According to HSE06, a Bi_Zr center in monoclinic ZrO2 [P21/c, No. 14] (charge-state-specific ground-state geometry) (remark: not checked against measurements) has a (1-/1+) defect level above the top of the valence band of 2.02 eV, a pressure coefficient of the energy separation from the VBM up to the (+1/-1) level of 26 meV/GPa and a shift per unit pressure of the (+1/-1) trap depth measured from the conduction band edge, EC − ET of -29 meV/GPa. At the PBE0-D3(BJ)//ωB97X-D3(BJ) level, e + Fe(NO) → Fe+ + NO- + e (ion-pair production, gas phase) (remark: not checked against measurements; a ground state's spin is unsure) shows a thermodynamic threshold energy at 0 K of 8.82 eV. At the r²SCAN + T-matrix and Boltzmann transport level, a Ta_B center in zinc blende BN (charge state +2, free-carrier scattering neglected, defect concentration 1 × 10²⁰ cm⁻³) (remark: this method missed its lab check on dopants that give free carriers; the defect's scattering is probably a little low) shows a phonon thermal conductivity at 200 K of 256 W m⁻¹ K⁻¹, a phonon thermal conductivity at 400 K of 238 W m⁻¹ K⁻¹ and a phonon thermal conductivity at 600 K of 217 W m⁻¹ K⁻¹. According to transition-state theory on CCSD(T)//PBE0-D3(BJ), the gas-phase reaction Al(OEt)3 → Al(OH)(OEt)2 + C2H4 (remark: not checked against measurements) has a log10 of the high-pressure-limit rate constant in s⁻¹ at 200 °C of -15.9, a log10 of the high-pressure-limit rate constant in s⁻¹ at 300 °C of -10.6 and a log10 of the high-pressure-limit rate constant in s⁻¹ at 400 °C of -6.9. According to r²SCAN+rVV10, Pt(MeCp)Me3 adsorbed on bare RuAl(110) (undissociated, 1.00 molecules/nm²) (remark: this method missed its lab check; partly dissociated, with a bond stretched by over 18%; at best metastable, as a reacted form is lower in r2SCAN+rVV10) has an adsorbate binding energy Eb (more negative = stronger binding) of -2.53 eV. According to r2SCAN, interstitial C near the interface of SiO2 with the ±c faces of 4H-SiC (2.2 Å into the amorphous SiO2 from interface 2, the C face, (000-1), of 4H-SiC against SiO2, bonded to 2 O + 1 Si at charge +2, bonded to 1 O + 2 Si at charge -2, Fermi level at the VBM of 4H-SiC, against graphite) (remark: one site in one model; not checked against measurements) has a defect formation energy E_f for q = +2 of 3.92 eV, a defect formation energy E_f for q = -1 of 7.00 eV and a defect formation energy E_f for q = -2 of 10.59 eV. At the HSE06 level, an O vacancy near the interface of orthorhombic Hf0.5Zr0.5O2(100) on amorphous Al2O3 (0.0 Å into the amorphous Al2O3 from interface 1, at a site bonded to 2 Al + 1 Hf + 1 Zr) (remark: one site in one model; this method missed its lab check) shows a (+1/0) charge transition level above the VBM of orthorhombic Hf0.5Zr0.5O2 of 4.49 eV, a transition level below conduction band of orthorhombic Hf0.5Zr0.5O2 (+1/0) of 1.08 eV, an Et − Ev (+1/0), a-Al2O3 of 4.16 eV and an EC − Et (+1/0, a-Al2O3) of 1.28 eV. According to RPBE//rev-vdW-DF2, the Langmuir–Hinshelwood reaction of Ta(NH)F4* with H* yielding Ta(NH)F3* and HF* on N-terminated epsilon-TaN(10-11) (remark: only an estimate, as no saddle converged; a reactant or product has no intact minimum) has an activation energy relative to the separately adsorbed reactants of 2.62 eV. At the r²SCAN+rVV10 level, a gain peak (mostly the O-H stretch of hydrogen-bonded OH bonded to Si; the higher in wavenumber of 2 such) in the infrared difference spectrum (after less before, reacting groups only, field normal to the surface, 20 cm-1 line width) of the step O-SiH2I* + H2O → O-SiH2(OH)* + HI (earlier: SiH2I2 binds at O-H and loses I as HI) on OH-terminated α-cristobalite SiO2(101) with 4.9 single Si-OH groups per nm² (slab model with a cell area of 1.6 nm²) (remark: not checked against measurements; the product may have lower forms) shows a per-cell gain in infrared absorption intensity, given as that of one equally tall line of 100 km/mol. At the r2SCAN level, an In atom (bonded to 5 O at 2.08 to 2.21 Å) in amorphous oxide with a metal composition of In:Ga:Zn = 3:1:1 (melt-quench model no. 1, without defects) (remark: such values missed their lab check, which had only other elements; a learned potential made the glass) shows a nuclear quadrupole interaction constant C_Q(¹¹⁵In) of 164 MHz and a quadrupole asymmetry parameter η of 0.32. According to transition-state theory on r²SCAN-D4//PBE0-D3(BJ), the gas-phase reaction SeHI → Se + HI (remark: not checked against measurements; the program warned about an electronic state; the products need a change of spin) has a log10 of the high-pressure-limit rate constant in s⁻¹ at 200 °C of -10.9, a log10 of the high-pressure-limit rate constant in s⁻¹ at 300 °C of -6.7 and a log10 of the high-pressure-limit rate constant in s⁻¹ at 400 °C of -3.7. At the DD-RSH-CAM level, Rh on Hf's site in monoclinic HfO2 [P21/c] shows a shortest Rh–O bond length, q = -1 of 1.95 Å, an off-centre displacement of the Rh atom at charge -1 of 0.29 Å, a shortest Rh–O bond length, q = -2 of 1.99 Å, an off-centre displacement of the Rh atom at charge -2 of 0.32 Å, a shortest Rh–O bond length, q = -3 of 1.98 Å and an off-centre displacement of the Rh atom at charge -3 of 0.88 Å. At the scalar-relativistic MP2 level, an isolated Ga⁰–Re⁰ atom pair (most stable electronic state found, E = 0 for the dissociated atoms) (remark: not checked against measurements; lacks spin-orbit coupling, which matters here) shows an energy relative to the separated atoms at R = 1.8 Å of 3.838 eV, an energy relative to the separated atoms at R = 2 Å of 0.961 eV and an energy relative to the separated atoms at R = 2.2 Å of -0.030 eV. According to PBE0-D3(BJ), the gas-phase reaction Se(NiPr2)2 → Se(NiPr2) + NiPr2 (remark: not checked against measurements) has a ΔH_diss(298 K) of the bond of 146.5 kJ mol⁻¹ and a ΔS of reaction at T = 298 K and p = 1 bar of 210 J/(mol K). At the r2SCAN level, an O atom (bonded to 2 In, 1 Ga and 1 Zn at 2.05 to 2.24 Å) in amorphous oxide with a metal composition of In:Ga:Zn = 2:2:1 (melt-quench model no. 2, without defects) (remark: such values missed their lab check; a learned potential made the glass) shows an electric quadrupole coupling constant C_Q of the O-17 nucleus of -3.22 MHz and a quadrupole asymmetry parameter η of 0.76. At the r2SCAN level, bulk Si (Fd-3m) containing Pb_Si defects at a site fraction of 1.56% (7.7×10²⁰ cm⁻³) (periodic dopant array, charge state q = 0, cell fixed to the undoped r2SCAN lattice, local symmetry -43m) (remark: not checked against measurements) shows a mean nearest-neighbour distance of lead of 2.568 Å, a Pb displacement from the substitutional site of 0.00 Å and a ⟨dNN⟩ of the replaced atom in the pure host of 2.357 Å.